AM05 gives trigonal ordered KSe0.25S0.75 (P3m1, No. 156) an atomic volume of 31.6 A^3/atom. PBEsol gives tetragonal NbTiHfGe (P4mm, No. 99) a bulk modulus B0 of 142 GPa. HSE06 predicts that Y4AsP2Se (P2/m) has an atomic volume of 23.4 A^3/atom. PBE0 gives trigonal GaB2NAs2 (P3m1, No. 156) (at 1.5 GPa) a theoretical smallest direct gap of 1.604 eV.